First-principles data

Formula  Theory  Differential O adsorption energy from 1/2 to 1 ML [eV]
O/W(110) adsorption system  HSE06 (our DFT code)  -3.60
O/Be(0001) adsorption system  RPA (VASP)  -1.39